Q: What does DFT-LDA give for Ga₃PAsSb [Cmc2₁, no. 36]?
A: The volume is 23.0 Å³/atom.

Task: estimate the r²SCAN result for CuHgSI [Pna2₁, no. 33].
Answer: formation energy -0.36 eV/atom